At the LAK level, BaMnZn₂ (P4/mmm) (spin-paired calculation) (remark: doubtful: it includes the strain energy of another functional's geometry) shows an energy relative to the ferromagnetic start of 2710 meV per Mn atom.

According to PW91, antiperovskite Mn₃ZnC (Pm3̄m) (spin-paired calculation) (remark: doubtful: it includes the strain energy of another functional's geometry) has an energy relative to the ferromagnetic start of 266.4 meV per Mn atom.

At the PBE level, Mn₂SeSO₈ (Amm2) (spin-paired calculation) shows an energy relative to the ferromagnetic start of 1220 meV per Mn atom.

At the PBE level, MnSeO₄ (manganese selenate) (Cmcm) (spin-paired calculation) shows an energy relative to the ferromagnetic start of 56.33 meV per Mn atom.